First-principles data

We ran GGA-PBE on ordered Sn₁.₅Si₀.₅GeC (Cmm2) (remark: doubtful: the cell and its end members may not have kept one structure) and found that its E_mix (ref. Sn₃SiGe₄ and Sn₃SiC₄, both P4̄3m) is 235.4 meV/atom.